orthorhombic Mg<sub>3</sub>STe<sub>2</sub> in #44 by DFT-PBEsol -> highest zone-centre vibration of the computed cell 324.9 cm⁻¹
Mg2Cd5STe6 in R3m, -1.2% biaxial strain in the (0001) plane by DFT-HSE06 (remark: without LO-TO splitting) -> highest zone-center phonon 363 cm⁻¹